With B3LYP-D4/C-PCM with 12 explicit outer waters, we obtain for [Zr(C6H12NO3)(OH)(H2O)](aq) (octahedral, singlet, ligand bound by 3 alcohol O and 1 amine N; ligand, in any protonation state: triethanolamine) a mean d(Zr–O_alcohol) of 2.060 Å, an average Zr–N(amino) bond distance of 2.568 Å, a mean zirconium–oxygen distance for coordinated OH⁻ of 2.033 Å, an average Zr–OH₂ bond length of 2.275 Å, a number of solute–H···OH₂ hydrogen bonds to the outer waters of 3 and a number of hydrogen bonds accepted from outer-sphere water molecules of 7.